Calculated properties

Ga dangling bond (backed by two As and one O) with Si in place of the Ga near the interface of Al2O3 on cation-terminated In0.5Ga0.5As(001), 0.4 Å into the In0.5Ga0.5As from interface 1, the upper cation-terminated (001) face of In0.5Ga0.5As against Al2O3; HSE06 hybrid DFT (remark: one site in one model; shallow levels aren't counted; the defect moves or rebonds away from this site); equilibrium trap charge state with the Fermi level at E_v of In₀.₅Ga₀.₅As: 2 e; q (E_F at In₀.₅Ga₀.₅As CBM): 0.00 e